Computed values

crystal, case, theory, remark, calculated dopant-induced band-gap change ΔEg between host-derived band edges [eV]
"hexagonal WS2 (2H, P63/mmc) with 6.25% P occupancy of the S site (2.3×10²¹ P atoms/cm³)", "ordered uncharged dopants in a bulk layered crystal, r2SCAN+rVV10-optimized lattice of the undoped material, spin-orbit effects ignored", LAK on r2SCAN+rVV10 geometries, the same calculation in HSE06 missed its lab check, -0.222
crystalline InGaZnO4 (R3m) containing 7.7×10²⁰ cm⁻³ of substitutional Mg on 6.25% of the Zn positions, "Ga/Zn layer-ordered crystal, periodic neutral dopants, pristine r2SCAN cell, no SOC", LAK on r2SCAN geometries, the same calculation in HSE06 missed its lab check, 0.056
"cubic SiC (3C, F-43m) with 3.12% of the carbon atoms replaced by tellurium (1.5×10²¹ cm⁻³)", "periodic neutral impurities, r2SCAN lattice of the undoped host, spin-orbit coupling neglected", HSE06 on r2SCAN geometries, this method missed its lab check, -0.341
bulk SiGe (F-43m) in which 0.926% of the germanium sites are occupied by bismuth (impurity density 2.2×10²⁰ cm⁻³), "ordered alloy, periodically repeated neutral dopants, lattice constants fixed at the undoped r2SCAN values, no SOC", DFT-r2SCAN, the same calculation in HSE06 missed its lab check, -0.020
3C-SiC (F-43m) with Ga on 1.56% of the Si sites (7.6×10²⁰ cm⁻³), "periodic array of neutral dopants, at the undoped r2SCAN lattice, no spin-orbit coupling", DFT-r2SCAN, the same calculation in HSE06 missed its lab check, -0.052
InAs (F-43m) with a substitutional aluminum concentration of 1.1×10²¹ cm⁻³ (6.25% of the indium sublattice), "neutral dopants in a periodic supercell, lattice constants fixed at the undoped r2SCAN+rVV10 values, without SOC", TASK on r2SCAN geometries, the same calculation in HSE06 missed its lab check, 0.088
Ge (Fd-3m) with In on 1.56% of the Ge sites (6.8×10²⁰ cm⁻³), "periodic array of neutral dopants, at the undoped r2SCAN lattice, no spin-orbit coupling, conduction band edge taken at L", LAK on r2SCAN geometries, the same calculation in HSE06 missed its lab check, -0.085
bulk SiGe (F-43m) in which 1.56% of the germanium sites are occupied by gallium (impurity density 3.7×10²⁰ cm⁻³), "ordered alloy, periodically repeated neutral dopants, lattice constants fixed at the undoped r2SCAN values, no SOC", LAK on r2SCAN geometries, the same calculation in HSE06 missed its lab check, -0.039
SiGe (F-43m) with Pb on 3.12% of the Si sites (7.3×10²⁰ cm⁻³), "ordered alloy, periodic array of neutral dopants, at the undoped r2SCAN lattice, no spin-orbit coupling", HSE06 on r2SCAN geometries, this method missed its lab check, -0.069
P42/mnm SnO2 with [Si_Sn] = 1.1×10²¹ cm⁻³ (4.17% of Sn sites), "periodic neutral impurities, r2SCAN lattice of the undoped host, spin-orbit coupling neglected", HSE06 on r2SCAN geometries, this method missed its lab check, -0.203
R3m-phase InGaZnO4 doped on the Ga site at W/(W + Ga) = 11.1 at.% (1.4×10²¹ W atoms/cm³), "layered Ga/Zn ordering, periodically repeated neutral impurities of Cs symmetry, r2SCAN lattice of the pure host crystal, spin-orbit coupling not included", LAK on r2SCAN geometries, "the same calculation in HSE06 missed its lab check; another form is close in energy, and other methods may prefer it", 0.089
Si (Fd-3m) with Te on 1.56% of the Si sites (7.7×10²⁰ cm⁻³), "periodic array of neutral dopants, at the undoped r2SCAN lattice, no spin-orbit coupling", TASK on r2SCAN geometries, the same calculation in HSE06 missed its lab check, -0.127
"cubic SiC (3C, F-43m) with 6.25% of the silicon atoms replaced by tin (3.0×10²¹ cm⁻³)", "periodic neutral impurities, r2SCAN lattice of the undoped host, spin-orbit coupling neglected", TASK on r2SCAN geometries, the same calculation in HSE06 missed its lab check, 0.010
"O-doped GaN (P63mc, 2.78% of N sites substituted, 1.2×10²¹ cm⁻³)", "periodic neutral impurities, r2SCAN lattice of the undoped host, spin-orbit coupling neglected", HSE06 on r2SCAN geometries, this method missed its lab check, -0.239
InGaZnO4 (R3m) with Sn on 25% of the Ga sites (3.1×10²¹ cm⁻³), "crystal with Ga and Zn in separate layers, periodic array of neutral dopants, at the undoped r2SCAN lattice, no spin-orbit coupling", HSE06 on r2SCAN geometries, this method missed its lab check, -0.561
"Hf-doped SnO2 (P42/mnm, 2.08% of Sn sites substituted, 5.7×10²⁰ cm⁻³)", "periodic neutral impurities, r2SCAN lattice of the undoped host, spin-orbit coupling neglected", DFT-r2SCAN, the same calculation in HSE06 missed its lab check, 0.078
"Sc-doped ZnO (P63mc, 2.78% of Zn sites substituted, 1.2×10²¹ cm⁻³)", "periodic neutral impurities, r2SCAN lattice of the undoped host, spin-orbit coupling neglected", HSE06 on r2SCAN geometries, this method missed its lab check, -0.071
"Zn-doped GaN (P63mc, 6.25% of Ga sites substituted, 2.7×10²¹ cm⁻³)", "periodic neutral impurities, r2SCAN lattice of the undoped host, spin-orbit coupling neglected", DFT-r2SCAN, the same calculation in HSE06 missed its lab check, -0.144
P42/mnm SnO2 with [H_O] = 1.7×10²¹ cm⁻³ (3.12% of O sites), "periodic neutral impurities, r2SCAN lattice of the undoped host, spin-orbit coupling neglected", DFT-r2SCAN, the same calculation in HSE06 missed its lab check, 0.412
P42/mnm SnO2 with [Nb_Sn] = 1.1×10²¹ cm⁻³ (4.17% of Sn sites), "periodic neutral impurities, r2SCAN lattice of the undoped host, spin-orbit coupling neglected", TASK on r2SCAN geometries, "the same calculation in HSE06 missed its lab check; dopant states pin the Fermi level, so the carrier count is an estimate", 0.152
4H-SiC (P63mc) with a substitutional Ge concentration of 1.0×10²¹/cm³ (2.08% of C lattice sites), "periodically repeated neutral dopants, k site coordinated by 4 Si, r2SCAN lattice constants of the pristine host, site symmetry 3m, no SOC", DFT-r2SCAN, "the same calculation in HSE06 missed its lab check; another form is close in energy, and other methods may prefer it; other states lie between the host-like edges", -0.315
InAs (F-43m) with Ge on 3.12% of the As sites (5.6×10²⁰ cm⁻³), "periodic array of neutral dopants, at the undoped r2SCAN+rVV10 lattice, no spin-orbit coupling", HSE06 on r2SCAN geometries, this method missed its lab check, -0.053
3C-SiC (F-43m) with Sb on 0.926% of the Si sites (4.5×10²⁰ cm⁻³), "periodic array of neutral dopants, at the undoped r2SCAN lattice, no spin-orbit coupling", LAK on r2SCAN geometries, the same calculation in HSE06 missed its lab check, -0.027
β-Ga2O3:Y (C2/m) with [Y] = 1.6×10²¹ cm⁻³ (4.17% of the Ga sites), "dopants: neutral and periodic, site neighbors: 6 O, lattice: undoped r2SCAN, site symmetry: m, SOC: off", TASK on r2SCAN geometries, the same calculation in HSE06 missed its lab check, 0.165